Computed values

GaAl3N2P2 [P3m1]
functional: r²SCAN+D3(BJ)
remark: doubtful: it includes the strain energy of another functional's geometry
energy of formation: -0.66 eV/atom

In2Cu2Pt2TiZr [P-4m2, No. 115]
functional: DFT (PBEsol)
energy of formation: -0.54 eV/atom

Al3Ir2Sc [P6/mmm, No. 191]
functional: LAK
energy of formation: -0.90 eV/atom

Al2Se5 [I4/m, No. 87]
functional: DFT (PBEsol)
energy of formation: -0.56 eV/atom

InCu6Li [P-6m2, No. 187]
functional: DFT (PBEsol)
energy of formation: 0.00 eV/atom

VTa4CN4 [P3m1, No. 156]
functional: rSCAN
remark: doubtful: it includes the strain energy of another functional's geometry
energy of formation: -1.12 eV/atom

BeLiP [P6_3/mmc, No. 194]
functional: PET-OMat-S (machine-learned potential)
energy of formation: -0.56 eV/atom

LiNa2P [P6_3/mmc, No. 194]
functional: PET-MAD-S 1.6+D3(BJ) (machine-learned potential)
energy of formation: -0.62 eV/atom

ZrHf5O3 [P31m, No. 157]
functional: vdW-DF2
energy of formation: -1.86 eV/atom

HfGe [Fm-3m, No. 225]
functional: DFT-LDA
energy of formation: -0.70 eV/atom

Ga3PSb2 [P3m1]
functional: HSE06 hybrid DFT
remark: doubtful: it includes the strain energy of another functional's geometry
energy of formation: -0.26 eV/atom

GaAgI4 [I-4, No. 82]
functional: DFT (PBEsol)
energy of formation: -0.60 eV/atom